OFR2 gives Mo3Ta3CN5 (space group P2) (remark: doubtful: it includes the strain energy of another functional's geometry) an energy of mixing from TaMoN2 and TaMoC2 in the Pmm2 structure of -61.1 meV/atom.